Relaxed structures from a DFT study of these cases:
- C on O's site with added H near the interface of amorphous Al2O3 on bixbyite In2O3(001)
- C on O's site near the interface of amorphous Al2O3 on bixbyite In2O3(001)

They can include metastable forms and reference structures, such as a clean host or a free molecule. Learned potentials proposed many of the starting structures, and made any amorphous part.

A periodic cell (Al44CHIn48O137, charge +7), relaxed in r2SCAN:
231
Lattice="10.1571 0 0 0 10.1571 0 0 0 26.5713" pbc="T T T"
O 8.829 6.383 -0.001
O 6.583 4.149 0.058
O 3.923 9.509 0.33
O 2.021 4.554 0.368
In 2.723 7.826 0.975
In 7.922 2.759 1.094
In 0.115 5.02 1.101
In 0.252 9.869 1.069
In 5.336 0.605 1.229
In 7.641 7.794 1.161
In 2.748 2.795 1.267
In 5.382 5.473 1.27
O 9.346 1.286 2.058
O 6.34 9.137 2.135
O 4.261 4.054 2.229
O 1.24 6.481 2.154
O 4.039 6.825 2.351
O 1.756 9.205 2.416
O 3.72 1.351 2.546
O 8.786 4.167 2.474
O 6.827 6.375 2.535
O 9.111 8.702 2.476
O 6.555 1.788 2.597
O 1.433 3.651 2.725
In 7.853 0.158 3.279
In 2.699 5.277 3.285
In 10.012 2.69 3.636
In 0.513 7.796 3.632
In 5.544 7.788 3.64
In 4.967 2.694 3.733
In 2.705 0.173 3.966
In 7.822 5.241 4.027
O 8.775 1.274 4.84
O 1.376 1.708 4.816
O 6.471 3.708 4.814
O 9.147 6.817 4.791
O 4.042 8.733 4.785
O 6.827 9.222 4.849
O 3.694 4.177 4.912
O 1.784 6.365 4.9
O 9.239 4.035 5.248
O 6.332 6.465 5.244
O 1.302 9.111 5.216
O 4.133 1.359 5.279
In 0.178 0.495 6.135
In 2.709 2.73 6.145
In 7.807 2.697 6.135
In 0.204 5.586 6.137
In 7.781 7.787 6.131
In 5.258 9.965 6.141
In 5.244 4.923 6.189
In 2.712 7.786 6.185
O 6.365 1.349 7.142
O 9.219 9.119 7.127
O 1.297 4.075 7.189
O 4.151 6.438 7.306
O 6.806 4.101 7.523
O 8.784 6.368 7.537
O 1.737 1.295 7.56
O 9.115 1.723 7.607
O 6.451 8.732 7.633
O 3.688 9.201 7.591
O 4.019 3.668 7.691
O 1.411 6.839 7.686
In 7.78 0.16 8.264
In 2.708 5.253 8.37
In 0.507 2.708 8.62
In 5.584 2.653 8.63
In 9.978 7.796 8.635
In 4.909 7.825 8.724
In 2.696 0.185 9.029
In 7.829 5.199 8.959
O 9.16 3.655 9.797
O 8.724 9.223 9.846
O 6.811 1.182 9.929
O 4.07 1.707 9.91
O 6.438 6.774 9.857
O 1.3 8.789 9.921
O 1.763 4.182 9.964
O 6.41 3.956 10.229
O 3.638 6.378 10.202
O 1.263 1.383 10.335
O 9.221 6.459 10.345
O 4.08 9.128 10.418
In 7.814 2.624 11.119
In 5.306 5.442 11.079
In 7.758 7.827 11.092
In 0.051 10.041 11.137
In 5.258 0.511 11.249
In 2.712 2.708 11.158
In 0.164 4.886 11.153
In 2.596 7.865 11.238
O 4.125 4.108 12.209
O 9.158 1.307 12.329
O 6.299 9.038 12.293
O 8.793 4.059 12.47
O 1.332 6.417 12.451
O 9.05 8.777 12.523
O 6.456 1.803 12.661
O 1.378 3.557 12.673
O 3.669 1.41 12.781
O 6.507 6.055 12.76
O 1.727 9.14 12.878
In 2.643 5.082 13.341
In 7.685 0.114 13.412
In 9.959 2.689 13.701
In 0.267 7.787 13.701
In 4.942 2.833 13.766
O 3.79 7.153 13.791
In 5.971 7.659 13.895
In 7.884 5.013 14.017
In 2.49 0.446 14.102
O 8.731 6.791 14.527
C 3.408 7.837 14.799
O 3.736 4.406 14.898
O 0.906 1.395 15.005
O 6.502 3.707 15.106
O 4.174 8.835 15.127
O 7.095 8.902 15.056
O 8.422 1.197 15.162
O 5.565 1.254 15.236
O 9.175 3.841 15.251
O 2.315 7.583 15.397
O 9.905 8.979 15.512
Al 7.034 2.072 15.759
O 5.742 6.343 15.845
Al 8.442 8.001 15.768
Al 9.851 0.501 15.945
Al 4.682 0.129 16.23
O 3.092 0.883 16.206
O 1.552 3.653 16.247
Al 3.099 4.489 16.534
Al 6.017 4.699 16.53
H 5.64 7.001 16.543
Al 10.1 4.44 16.596
O 0.251 6.127 16.574
Al 1.794 1.948 16.834
Al 1.618 7.019 17.022
O 4.633 3.826 17.223
O 7.547 4.876 17.405
O 0.376 1.037 17.508
O 7.104 2.083 17.494
O 8.32 7.774 17.498
O 2.838 5.888 17.61
O 5.595 9.744 17.595
O 1.123 8.278 18.122
O 9.709 3.79 18.244
O 2.36 2.789 18.406
Al 7.775 6.315 18.431
Al 7.947 3.295 18.563
Al 6.412 0.84 18.743
Al 9.617 8.126 18.738
Al 4.084 3.11 18.752
O 3.862 8.016 18.827
Al 5.565 8.385 18.901
O 6.189 6.709 19.028
Al 0.528 0.749 19.342
O 4.85 1.645 19.345
Al 0.991 3.617 19.383
Al 2.376 8.71 19.441
Al 3.171 6.138 19.537
O 9.443 9.632 19.613
O 2.171 0.24 19.683
O 6.787 4.016 19.663
O 8.965 6.78 19.682
O 7.647 1.639 19.849
O 4.171 4.536 19.753
O 6.594 9.512 19.795
O 1.725 4.982 20.122
O 0.214 2.256 20.221
O 1.998 7.324 20.395
Al 5.91 5.443 20.572
Al 8.067 9.904 20.849
Al 4.08 0.996 20.918
Al 6.574 2.706 20.979
O 4.417 6.504 21.03
O 3.16 2.425 21.532
Al 3.792 4.105 21.531
Al 8.591 6.796 21.49
O 5.693 1.289 21.742
O 7.239 5.769 21.69
O 3.728 9.545 21.715
Al 9.374 2.354 21.758
O 5.503 4.015 21.806
Al 1.628 6.167 21.778
O 7.874 8.411 21.866
O 9.117 0.615 22.05
O 7.862 3.111 22.061
O 10.053 6.105 22.167
Al 4.033 7.764 22.242
O 0.242 3.444 22.631
O 2.548 4.697 22.571
O 1.472 1.001 22.91
Al 1.893 2.86 22.916
O 2.46 7.362 22.901
Al 2.912 0.022 23.205
Al 6.959 4.306 23.155
Al 0.007 0.094 23.447
Al 5.776 1.229 23.54
O 5.222 7.827 23.529
Al 6.942 8.334 23.462
Al 9.99 4.96 23.581
O 0.131 8.583 23.944
O 4.113 0.979 24.049
O 6.943 10.077 24.011
O 6.189 2.81 24.133
O 8.424 4.692 24.221
O 6.138 5.493 24.158
O 7.987 7.375 24.456
O 0.956 5.873 24.617
Al 1.79 7.743 24.608
O 1.775 3.19 24.66
O 2.513 9.4 24.663
O 9.537 1.118 24.788
Al 4.86 6.42 24.95
O 4.171 4.64 25.337
Al 2.405 4.934 25.298
Al 7.974 0.42 25.414
Al 7.478 5.792 25.362
Al 9.462 7.816 25.43
O 3.17 6.853 25.504
Al 0.537 2.295 25.617
Al 5.329 3.316 25.602
Al 3.264 0.521 25.762
O 6.053 6.797 26.318
O 0.909 8.111 26.324
O 8.637 9.203 26.32
O 4.267 2.046 26.411
O 1.642 1.2 26.548
O 6.952 1.286 26.478
O 9.647 3.306 26.539

A periodic cell (Al44CHIn48O137, charge +7), relaxed in r2SCAN:
231
Lattice="10.1571 0 0 0 10.1571 0 0 0 26.5713" pbc="T T T"
O 6.575 4.142 0.056
O 3.911 9.503 0.333
O 2.01 4.55 0.367
In 2.713 7.819 0.977
In 7.911 2.754 1.095
In 0.103 5.017 1.095
In 0.241 9.861 1.067
In 5.327 0.598 1.229
In 7.628 7.785 1.158
In 2.739 2.791 1.268
In 5.369 5.462 1.263
O 9.336 1.278 2.058
O 6.329 9.127 2.132
O 4.253 4.047 2.235
O 1.231 6.471 2.156
O 4.029 6.814 2.35
O 1.744 9.195 2.418
O 3.711 1.342 2.547
O 8.78 4.158 2.476
O 6.816 6.362 2.533
O 9.102 8.691 2.473
O 6.547 1.778 2.599
O 1.427 3.64 2.729
In 7.845 0.147 3.275
In 2.691 5.266 3.287
In 10.006 2.676 3.635
In 0.502 7.784 3.631
In 5.536 7.772 3.636
In 4.958 2.683 3.735
In 2.699 0.159 3.965
In 7.811 5.225 4.026
O 8.769 1.256 4.841
O 1.369 1.694 4.821
O 6.463 3.691 4.821
O 9.141 6.795 4.786
O 4.033 8.714 4.785
O 6.823 9.203 4.841
O 3.685 4.162 4.921
O 1.774 6.347 4.906
O 6.32 6.447 5.247
O 1.296 9.093 5.216
O 4.125 1.344 5.28
O 9.232 4.016 5.252
In 0.172 0.476 6.134
In 2.703 2.712 6.15
In 7.802 2.675 6.137
In 0.199 5.564 6.142
In 7.779 7.767 6.122
In 5.255 9.95 6.131
In 5.236 4.904 6.195
In 2.701 7.766 6.189
O 6.362 1.328 7.136
O 9.222 9.094 7.127
O 1.289 4.054 7.211
O 4.134 6.408 7.319
O 6.795 4.075 7.534
O 8.777 6.343 7.526
O 1.736 1.271 7.562
O 9.114 1.7 7.61
O 6.449 8.716 7.611
O 3.685 9.18 7.583
O 4.008 3.642 7.706
O 1.406 6.814 7.7
In 7.783 0.127 8.257
In 2.698 5.226 8.394
In 5.579 2.627 8.632
In 0.508 2.675 8.628
In 9.961 7.766 8.643
In 4.918 7.8 8.7
In 2.69 0.154 9.027
In 7.815 5.183 8.954
O 9.159 3.636 9.796
O 6.423 6.734 9.809
O 6.823 1.165 9.896
O 4.073 1.679 9.938
O 1.298 8.76 9.919
O 8.694 9.17 9.858
O 1.767 4.147 10.011
O 1.264 1.352 10.338
O 6.386 3.913 10.261
O 3.614 6.307 10.267
O 9.208 6.422 10.329
O 4.081 9.075 10.386
In 7.84 2.593 11.101
In 5.314 5.426 11.098
In 7.731 7.746 11.13
In 0.038 10.003 11.126
In 5.297 0.428 11.195
In 2.707 2.665 11.188
In 0.14 4.866 11.166
In 2.594 7.841 11.246
O 9.189 1.293 12.331
O 6.298 9.013 12.302
O 4.184 4.119 12.409
O 1.294 6.401 12.442
O 8.76 4.055 12.495
O 9.064 8.743 12.514
O 6.515 1.699 12.594
O 6.633 6.176 12.611
O 1.392 3.517 12.726
O 3.682 1.375 12.769
O 1.712 9.14 12.863
In 7.729 0.063 13.405
In 2.586 5.082 13.355
In 5.075 2.674 13.688
In 9.908 2.696 13.732
O 3.743 7.236 13.719
In 0.274 7.78 13.718
In 5.983 7.64 13.941
In 7.807 5.06 14.03
In 2.473 0.439 14.087
O 8.769 6.786 14.551
C 3.397 7.886 14.762
O 0.916 1.408 15.013
O 7.141 8.925 15.046
O 6.492 3.605 15.081
O 3.583 4.965 15.132
H 4.436 5.53 15.126
O 4.185 8.861 15.103
O 5.601 1.198 15.221
O 8.458 1.207 15.159
O 9.138 3.885 15.258
O 2.32 7.638 15.391
O 5.835 6.158 15.472
O 9.927 8.985 15.533
Al 7.052 2.023 15.787
Al 8.453 8.004 15.777
Al 9.872 0.504 15.963
O 1.554 3.688 16.144
Al 4.679 0.112 16.223
O 3.116 0.924 16.174
Al 6.073 4.749 16.459
Al 10.104 4.49 16.563
O 0.287 6.167 16.582
Al 1.803 1.988 16.765
Al 3.013 4.506 16.773
Al 1.634 7.09 17.032
O 4.675 3.893 17.185
O 7.566 4.901 17.404
O 0.42 1.08 17.51
O 7.152 2.064 17.522
O 8.333 7.803 17.509
O 5.59 9.755 17.589
O 2.779 5.951 17.74
O 1.139 8.343 18.138
O 9.744 3.833 18.225
O 2.443 2.974 18.286
Al 7.767 6.357 18.426
Al 7.963 3.359 18.513
Al 4.206 3.156 18.734
Al 6.421 0.813 18.763
Al 9.635 8.141 18.754
Al 5.572 8.361 18.85
O 3.862 8.043 18.887
O 6.181 6.684 19.047
Al 0.542 0.77 19.338
O 4.854 1.647 19.328
Al 1.015 3.664 19.385
Al 2.384 8.749 19.49
O 6.766 3.954 19.641
Al 3.173 6.192 19.583
O 9.471 9.652 19.618
O 2.212 0.304 19.683
O 4.2 4.572 19.742
O 8.969 6.79 19.681
O 6.609 9.461 19.765
O 7.637 1.554 19.92
O 0.232 2.289 20.195
O 1.764 4.982 20.195
O 1.96 7.353 20.417
Al 5.898 5.43 20.556
Al 8.063 9.929 20.835
Al 4.012 1.004 20.886
Al 6.558 2.672 20.983
O 4.388 6.492 21.065
O 3.128 2.455 21.504
Al 3.771 4.136 21.523
Al 8.58 6.804 21.488
O 5.633 1.281 21.737
Al 9.368 2.36 21.744
O 7.236 5.758 21.665
O 3.687 9.544 21.71
O 5.49 4.007 21.793
Al 1.621 6.176 21.808
O 7.873 8.425 21.863
O 9.134 0.622 22.044
O 7.848 3.102 22.058
O 10.04 6.111 22.172
Al 4.024 7.774 22.256
O 0.235 3.451 22.621
O 2.556 4.704 22.622
O 1.471 1.01 22.912
Al 1.887 2.872 22.918
O 2.453 7.37 22.918
Al 6.939 4.302 23.144
Al 2.901 0.023 23.213
Al 0.004 0.1 23.447
Al 5.753 1.228 23.53
O 5.216 7.843 23.534
Al 6.938 8.345 23.455
Al 9.973 4.96 23.581
O 0.122 8.588 23.948
O 6.935 10.087 24.003
O 4.098 0.977 24.059
O 6.169 2.808 24.126
O 6.12 5.496 24.144
O 8.405 4.688 24.213
O 7.976 7.375 24.448
O 0.938 5.872 24.621
Al 1.777 7.746 24.618
O 1.76 3.187 24.665
O 2.496 9.403 24.671
O 9.529 1.117 24.792
Al 4.849 6.419 24.951
Al 2.395 4.929 25.293
Al 7.963 0.421 25.41
O 4.166 4.64 25.357
Al 7.464 5.792 25.351
Al 9.448 7.816 25.425
O 3.159 6.853 25.506
Al 0.526 2.292 25.621
Al 5.319 3.308 25.603
Al 3.252 0.52 25.769
O 6.044 6.791 26.315
O 0.895 8.106 26.329
O 8.622 9.201 26.317
O 4.257 2.041 26.416
O 6.94 1.283 26.477
O 9.634 3.303 26.54
O 1.631 1.198 26.555
O 8.817 6.379 26.564

A periodic cell (Al44CHIn48O137, charge +7), relaxed in r2SCAN:
231
Lattice="10.1571 0 0 0 10.1571 0 0 0 26.5713" pbc="T T T"
O 8.872 6.335 0.009
O 1.631 1.276 0.138
O 6.537 4.152 0.057
O 1.948 4.458 0.221
O 3.944 9.592 0.367
In 7.913 2.768 1.106
In 2.826 7.867 1.099
In 0.27 9.884 1.136
In 0.147 4.996 1.158
In 7.668 7.803 1.185
In 5.37 0.639 1.252
In 2.747 2.815 1.326
In 5.447 5.492 1.353
O 9.347 1.304 2.079
O 6.37 9.153 2.148
O 4.25 4.087 2.232
O 1.314 6.478 2.164
O 4.107 6.836 2.438
O 1.79 9.214 2.447
O 8.778 4.174 2.48
O 9.145 8.708 2.492
O 3.742 1.38 2.567
O 6.564 1.817 2.61
O 6.888 6.401 2.569
O 1.408 3.719 2.706
In 7.869 0.176 3.307
In 2.727 5.299 3.356
In 10.017 2.709 3.664
In 0.538 7.792 3.661
In 5.59 7.823 3.698
In 4.978 2.716 3.766
In 2.727 0.2 4.008
In 7.847 5.254 4.071
O 1.391 1.739 4.813
O 6.483 3.73 4.822
O 9.162 6.835 4.804
O 4.052 8.76 4.801
O 8.787 1.299 4.854
O 3.709 4.185 4.926
O 1.787 6.39 4.924
O 6.847 9.246 4.862
O 1.307 9.139 5.221
O 4.142 1.384 5.298
O 9.256 4.052 5.26
O 6.354 6.481 5.266
In 0.185 0.517 6.163
In 2.715 2.748 6.184
In 7.814 2.715 6.165
In 5.255 4.945 6.224
In 0.208 5.609 6.181
In 2.71 7.816 6.218
In 7.798 7.809 6.163
In 5.264 9.989 6.171
O 6.374 1.373 7.146
O 9.225 9.139 7.142
O 1.301 4.089 7.2
O 4.137 6.461 7.292
O 6.815 4.118 7.523
O 8.781 6.376 7.535
O 1.735 1.319 7.558
O 9.122 1.738 7.618
O 6.444 8.763 7.617
O 3.684 9.23 7.588
O 4.027 3.696 7.7
O 1.397 6.857 7.697
In 7.779 0.174 8.297
In 2.703 5.276 8.397
In 5.583 2.665 8.65
In 0.501 2.732 8.651
In 4.909 7.845 8.722
In 9.95 7.803 8.672
In 2.681 0.202 9.038
In 7.824 5.218 8.976
O 9.142 3.668 9.815
O 6.438 6.788 9.787
O 6.799 1.211 9.925
O 4.054 1.714 9.903
O 1.278 8.822 9.888
O 8.677 9.202 9.866
O 1.736 4.201 9.976
O 6.394 3.975 10.215
O 3.633 6.398 10.164
O 1.243 1.401 10.323
O 9.209 6.466 10.345
O 4.062 9.134 10.391
In 7.785 2.66 11.147
In 5.309 5.481 11.057
In 0.017 10.063 11.133
In 5.247 0.505 11.245
In 2.697 2.721 11.158
In 0.12 4.896 11.198
In 7.711 7.783 11.166
In 2.568 7.877 11.196
O 4.138 4.122 12.173
O 9.137 1.346 12.329
O 6.248 9.059 12.309
O 1.352 6.442 12.404
O 8.696 4.119 12.508
O 9.041 8.819 12.511
O 6.43 1.792 12.637
O 6.601 6.229 12.579
O 1.331 3.572 12.672
O 3.642 1.427 12.758
O 1.693 9.215 12.775
In 2.645 5.076 13.29
In 7.665 0.127 13.407
In 9.87 2.745 13.719
In 0.292 7.837 13.665
In 4.952 2.797 13.757
O 3.694 7.096 13.866
In 5.936 7.656 13.947
In 2.424 0.484 14.061
In 7.771 5.124 14.086
O 8.835 6.83 14.467
O 3.743 4.303 14.825
C 3.343 7.899 14.782
O 0.884 1.461 15.02
O 7.125 8.963 15.015
O 6.495 3.574 15.128
O 4.236 8.764 15.142
O 5.542 1.177 15.232
O 8.423 1.244 15.18
O 9.174 3.948 15.231
O 2.156 7.939 15.269
O 6.225 6.218 15.466
O 9.899 8.995 15.549
Al 8.416 7.998 15.711
Al 6.98 1.986 15.814
Al 9.838 0.517 15.948
O 3.07 0.826 16.137
Al 4.655 0.066 16.222
O 1.589 3.688 16.328
Al 3.133 4.533 16.435
Al 6.011 4.769 16.392
O 0.286 6.15 16.531
Al 10.118 4.477 16.566
Al 1.818 1.918 16.794
Al 1.55 7.188 16.884
O 3.077 6.243 16.952
O 4.613 3.986 17.275
O 7.474 4.862 17.415
O 0.428 0.98 17.504
O 8.314 7.783 17.453
O 7.07 2.007 17.566
O 5.514 9.731 17.636
H 3.61 6.702 17.675
O 9.62 3.702 18.126
O 1.115 8.201 18.231
Al 7.694 6.359 18.335
O 2.398 2.613 18.403
Al 7.854 3.384 18.439
Al 9.575 8.097 18.723
Al 6.355 0.774 18.805
Al 4.073 3.141 18.766
O 3.762 7.941 18.758
Al 5.471 8.305 18.878
O 6.126 6.639 18.999
Al 0.958 3.563 19.151
O 1.639 5.119 19.245
Al 0.588 0.679 19.313
O 4.828 1.665 19.416
O 8.87 6.758 19.634
Al 2.349 8.576 19.562
O 9.446 9.601 19.609
O 6.703 3.898 19.67
O 2.204 0.141 19.794
O 6.53 9.397 19.805
O 4.072 4.444 19.942
O 7.604 1.457 20.009
O 0.234 2.227 20.129
Al 2.857 5.87 20.262
Al 5.862 5.407 20.534
O 1.935 7.366 20.765
Al 8.034 9.881 20.811
Al 4.01 0.943 20.939
Al 6.54 2.632 21.004
O 4.512 6.593 21.024
Al 8.527 6.762 21.41
Al 9.306 2.262 21.599
O 3.104 2.382 21.713
Al 3.816 3.986 21.718
O 7.202 5.721 21.677
O 3.847 9.491 21.715
O 5.614 1.286 21.798
O 5.514 3.992 21.895
O 7.886 8.383 21.876
O 7.871 3.097 22.044
O 2.556 5.153 21.965
O 9.117 0.549 22.056
O 9.978 6.102 22.134
Al 4.216 7.801 22.225
Al 1.51 6.601 22.437
O 0.288 3.273 22.519
O 1.493 0.626 22.769
Al 1.747 2.36 22.886
Al 6.965 4.294 23.137
O 2.653 7.82 23.178
Al 2.931 9.824 23.296
Al 9.967 4.799 23.379
Al 10.142 10.098 23.428
Al 7.013 8.319 23.481
Al 5.76 1.164 23.569
O 5.309 7.794 23.586
O 0.201 8.418 23.966
O 6.993 10.053 24.028
O 4.136 0.743 24.086
O 6.179 2.758 24.139
O 8.473 4.652 24.194
O 6.179 5.44 24.233
O 1.213 5.684 24.169
O 1.787 2.958 24.55
O 8.011 7.349 24.5
O 9.604 1.021 24.789
Al 1.912 7.944 24.929
O 2.265 9.653 24.905
O 4.082 4.65 25.032
Al 4.897 6.456 24.976
Al 2.349 4.664 25.152
Al 8.002 0.404 25.432
Al 7.529 5.748 25.383
Al 5.302 3.394 25.528
Al 9.463 7.782 25.477
Al 0.516 2.233 25.676
O 3.285 7.019 25.657
Al 3.278 0.633 25.819
O 8.677 9.189 26.339
O 4.247 2.147 26.375
O 6.09 6.779 26.36
O 0.888 8.004 26.413
O 6.988 1.263 26.503
O 9.613 3.303 26.508

A periodic cell (Al44CHIn48O137, charge +5), relaxed in r2SCAN:
231
Lattice="10.1571 0 0 0 10.1571 0 0 0 26.5713" pbc="T T T"
O 8.808 6.365 0.001
O 6.553 4.121 0.07
O 3.9 9.498 0.345
O 1.996 4.539 0.351
In 2.696 7.814 0.977
In 7.9 2.743 1.103
In 0.098 5.003 1.106
In 0.226 9.861 1.072
In 5.312 0.601 1.242
In 7.617 7.785 1.159
In 2.726 2.793 1.272
In 5.363 5.463 1.273
O 9.327 1.28 2.074
O 6.322 9.131 2.136
O 4.235 4.053 2.236
O 1.217 6.476 2.154
O 4.02 6.821 2.352
O 1.733 9.204 2.421
O 8.757 4.164 2.482
O 6.804 6.371 2.537
O 9.088 8.697 2.473
O 3.694 1.353 2.555
O 6.529 1.783 2.607
O 1.401 3.656 2.719
In 7.836 0.157 3.297
In 2.675 5.278 3.302
In 0.493 7.798 3.643
In 9.987 2.697 3.659
In 5.522 7.792 3.653
In 4.944 2.701 3.752
In 2.675 0.183 3.984
In 7.801 5.249 4.045
O 1.355 1.724 4.83
O 6.45 3.714 4.827
O 9.12 6.832 4.794
O 4.016 8.748 4.782
O 6.801 9.228 4.849
O 8.75 1.288 4.858
O 3.673 4.184 4.92
O 1.758 6.384 4.897
O 6.313 6.474 5.249
O 1.268 9.13 5.221
O 4.109 1.373 5.288
O 9.219 4.051 5.259
In 0.157 0.517 6.176
In 2.687 2.748 6.178
In 7.787 2.713 6.174
In 5.222 4.938 6.217
In 0.181 5.608 6.166
In 2.682 7.808 6.204
In 7.76 7.805 6.158
In 5.236 9.985 6.162
O 6.342 1.371 7.168
O 1.276 4.093 7.207
O 9.19 9.143 7.152
O 4.114 6.465 7.288
O 6.792 4.124 7.537
O 8.762 6.389 7.534
O 1.717 1.327 7.568
O 9.099 1.745 7.636
O 6.42 8.766 7.62
O 3.657 9.241 7.579
O 4.007 3.698 7.702
O 1.368 6.85 7.671
In 7.755 0.175 8.323
In 2.68 5.289 8.406
In 0.491 2.74 8.675
In 5.56 2.673 8.675
In 9.951 7.817 8.68
In 4.872 7.86 8.728
In 7.818 5.229 8.985
In 2.674 0.228 9.057
O 9.138 3.691 9.839
O 6.422 6.81 9.789
O 1.301 8.832 9.854
O 8.676 9.215 9.895
O 6.786 1.222 9.961
O 4.031 1.768 9.962
O 1.734 4.214 9.989
O 6.387 3.98 10.236
O 3.617 6.453 10.156
O 1.229 1.441 10.341
O 9.186 6.474 10.335
O 4.076 9.187 10.386
In 5.276 5.493 11.03
In 7.793 2.674 11.179
In 2.658 2.755 11.247
In 0.141 4.941 11.222
In 7.7 7.789 11.184
In 0.034 10.061 11.164
In 5.221 0.542 11.299
In 2.596 7.955 11.279
O 4.108 4.212 12.23
O 9.145 1.371 12.347
O 1.296 6.495 12.361
O 6.221 9.074 12.383
O 8.754 4.099 12.538
O 6.64 6.188 12.542
O 8.964 8.798 12.574
O 1.498 9.34 12.624
O 6.405 1.822 12.682
O 1.384 3.71 12.748
O 3.611 1.472 12.841
In 7.673 0.134 13.385
In 2.674 5.314 13.37
O 3.649 7.553 13.465
In 9.986 2.742 13.745
In 0.339 7.894 13.698
In 4.893 2.882 13.757
In 5.763 7.498 13.873
In 2.597 0.227 14.15
In 7.834 5.11 14.081
O 8.948 6.775 14.505
C 3.244 8.284 14.655
O 3.818 4.594 14.895
O 0.959 1.382 15.009
O 6.472 3.513 15.098
O 7.024 8.83 15.1
O 8.421 1.171 15.167
O 2.198 7.507 15.217
O 5.612 1.009 15.346
O 9.168 3.889 15.299
O 6.388 6.159 15.421
O 4.363 8.338 15.482
O 9.84 8.987 15.555
Al 8.435 7.892 15.746
Al 7.012 1.975 15.812
Al 9.878 0.506 15.935
Al 5.616 9.529 15.955
O 3.183 1.267 16.119
H 4.144 1.386 16.197
O 1.559 3.803 16.21
Al 6.059 4.734 16.369
Al 3.135 4.597 16.513
Al 10.098 4.534 16.617
Al 1.76 2.086 16.752
O 0.199 6.219 16.812
Al 1.663 7.11 16.91
O 4.672 3.899 17.176
O 7.523 4.837 17.424
O 0.433 1.071 17.492
O 8.291 7.782 17.497
O 7.166 2.003 17.557
O 2.845 5.962 17.608
O 5.836 9.575 17.65
O 1.205 8.359 18.077
O 9.724 3.803 18.248
O 2.37 2.846 18.368
Al 7.783 6.314 18.392
Al 7.943 3.355 18.475
Al 4.128 3.107 18.677
Al 9.685 8.073 18.666
Al 6.426 0.749 18.804
O 3.915 7.99 18.933
Al 5.624 8.29 18.95
O 6.226 6.619 19.105
Al 0.567 0.727 19.301
O 4.839 1.607 19.292
Al 1.012 3.608 19.378
Al 2.407 8.706 19.437
Al 3.187 6.149 19.504
O 8.991 6.753 19.648
O 9.495 9.584 19.579
O 2.239 0.255 19.721
O 6.801 3.887 19.681
O 4.207 4.524 19.704
O 6.54 9.428 19.924
O 7.634 1.456 19.985
O 0.222 2.227 20.192
O 1.777 4.946 20.163
O 1.961 7.313 20.364
Al 5.915 5.363 20.55
Al 3.946 0.966 20.833
Al 8.093 9.872 20.827
Al 6.538 2.613 20.99
O 4.372 6.416 21.071
Al 8.594 6.754 21.441
O 3.097 2.438 21.485
Al 3.754 4.125 21.482
O 5.554 1.277 21.74
Al 9.342 2.308 21.712
O 7.253 5.705 21.676
O 3.69 9.51 21.729
O 5.474 3.978 21.796
Al 1.629 6.143 21.75
O 7.918 8.366 21.872
O 9.153 0.567 22.047
O 7.821 3.026 22.092
O 10.053 6.075 22.147
Al 4.016 7.735 22.231
O 0.21 3.411 22.594
O 2.536 4.674 22.602
O 1.482 0.986 22.933
Al 1.872 2.852 22.889
O 2.441 7.335 22.894
Al 6.938 4.274 23.134
Al 2.915 10.155 23.217
Al 0.012 0.075 23.448
Al 6.944 8.312 23.431
Al 5.732 1.211 23.514
O 5.219 7.798 23.513
Al 9.979 4.931 23.555
O 0.122 8.564 23.956
O 6.921 10.062 23.988
O 4.093 0.954 24.09
O 6.162 2.779 24.139
O 8.412 4.672 24.208
O 6.125 5.462 24.154
O 7.965 7.364 24.466
O 1.728 3.183 24.643
O 0.922 5.86 24.616
Al 1.771 7.717 24.596
O 2.5 9.37 24.671
O 9.519 1.095 24.79
Al 4.844 6.394 24.936
O 4.148 4.618 25.332
Al 2.379 4.912 25.274
Al 7.468 5.779 25.344
Al 7.947 0.402 25.398
Al 9.447 7.798 25.43
O 3.153 6.832 25.495
Al 0.51 2.281 25.61
Al 5.306 3.295 25.6
Al 3.243 0.503 25.768
O 6.031 6.774 26.312
O 0.889 8.095 26.333
O 8.616 9.189 26.315
O 4.245 2.035 26.428
O 1.62 1.19 26.545
O 6.94 1.258 26.488
O 9.625 3.284 26.548
